When a Ga vacancy near the interface of Al2O3 on GaN(0001) (depth 6.1 Å in GaN, interface 1 = Ga-polar (0001) GaN meeting Al2O3, 4 N nearest neighbours) is calculated with hybrid DFT (HSE06) (remark: one site in one model; the defect moves or rebonds away from this site), the net spin polarization N↑ − N↓ in charge state +4 is 1 Bohr magnetons, the shortest distance between N atoms on opposite sides of the vacancy, charge state +4 is 1.42 Å and the maximum Hirshfeld spin moment on a single atom (N), charge state +4 is 0.42 Bohr magnetons.
When O_i point defect near the interface of a-HfO2 on a-InGaZnO4 (1.8 Å into the amorphous HfO2 from interface 1, bonded to 3 Hf at charge +2, bonded to 1 Ga + 2 Hf + 1 In at charge -2) is calculated with hybrid DFT (HSE06) (remark: one site in one model; its depth differs with its charge), the net spin polarization N↑ − N↓ in charge state -2 is 0.00 Bohr magnetons, the shortest bond length of the O atom, to Ga, charge state -2 is 1.942 Å and the q_IAO(O), charge state -2 is -0.82 e.
We ran hybrid DFT (HSE06) on vanadium on W's site in free-standing monolayer WSSe (Janus 2H) (remark: such sites, shapes and spins missed their lab check) and found that its total magnetic moment (spin only) in charge state -1 is 0.0 Bohr magnetons, its nearest-neighbor distance of the V atom (to S) in the -1 charge state is 2.35 Å and its net Bader charge of V in the -1 charge state is 1.38 e.
When an N vacancy near the SiO2/Si3N4 interface (at a depth of 6.2 Å in amorphous Si3N4 from interface 2, 3-fold coordinated by Si) is calculated with hybrid DFT (HSE06) (remark: one site in one model), the net spin polarization N↑ − N↓ in charge state +1 is 0.00 Bohr magnetons and the shortest distance between Si atoms on opposite sides of the vacancy, charge state +1 is 2.82 Å.